First-principles data

formula & symmetry & system & functional & remark & result \\
\hline
Mg$_{3}$PN$_{3}$ & P6$_{3}$/mmc & in the Mg$_{3}$BN$_{3}$ lattice & PET-OMat-S (machine-learned potential) & - & single-crystal elastic constant C44 76.86 GPa; VRH Poisson's ratio 0.341; longitudinal wave velocity of the polycrystalline aggregate 7.848 km s⁻¹; polycrystalline shear wave velocity 3.859 km s⁻¹; Debye temperature (elastic) 553.5 K \\
Ca2AuP & R3m & - & DFT (r2SCAN) & doubtful & hole eff. mass (directional harmonic avg.) 1.154 m0 \\
PbMg2S3 & P3m1 & - & PET-OMat-S (machine-learned potential) & - & volume 27 A^3/atom \\
AuCr2N & #59 & - & DFT-PBEsol & not the ground state; doubtful & lattice parameter a 2.810 Å; b lattice parameter 3.890 Å; unit-cell parameter c 8.179 Å; theoretical density 11.70 g/cm^3; average distance from each atom to its closest neighbor 2.085 Å \\
MnRuRhGa & R3m & at 3 GPa & hybrid DFT (HSE06) & - & density of states within about 0.4 eV of the Fermi energy 0.314 states/eV per atom; largest local spin magnetic moment μ$_{spin}$ 4.001 μB \\
Mn3WO8 & P2 & - & DFT (r2SCAN) & not the ground state & enthalpy of formation -2.1 eV/atom \\
ZnAs2Te & R3m & +1% biaxial strain in the (0001) plane & rev-vdW-DF2 & - & hole eff. mass (directional harmonic avg.) 0.247 m0; elastic strain energy 1.494 meV atom⁻¹; avg. in-plane stress (+ = tension) 0.990 GPa \\
Cd$_{3}$BiCl$_{3}$ & Pm & - & r²SCAN+D4 & - & enthalpy of formation -0.8 eV/atom \\
Co$_{3}$Au$_{3}$Ag$_{2}$ & Pm & in the Co$_{3}$Au$_{3}$In$_{2}$ lattice & hybrid DFT (HSE06) & - & density of states within about 0.4 eV of the Fermi energy 0.288 states/eV per atom; largest local spin magnetic moment μ$_{spin}$ 2.067 μB \\
Cs$_{2}$InH$_{4}$F & P4/mmm & - & DFT (r2SCAN) & - & m$_{e}$* 0.48 m0 \\
Al$_{2}$B$_{5}$N$_{4}$As$_{3}$ & Imm2 & - & DFT-PBEsol & - & density of states within about 0.4 eV of the Fermi energy 0.141 states/eV per atom \\
BaCaPH & P6$_{3}$mc & - & PBEsol+D3 & - & enthalpy of formation -0.9 eV/atom \\
Sc$_{2}$HfNiCu$_{2}$Al$_{3}$ & Ima2 & - & vdW-DF3-opt2 & - & theoretical band-gap energy 0.0 eV \\
Li3POSe3 & Cm & - & DFT (r2SCAN) & - & hole eff. mass (directional harmonic avg.) 1.053 m0 \\
NaPrRuH6 & P42/mmc & - & PET-OMat-S (machine-learned potential) & - & enthalpy of formation -0.5 eV/atom \\
UPt$_{4}$Cu & F$\bar{4}$3m & - & DFT-PBEsol & - & volume 17 A^3/atom \\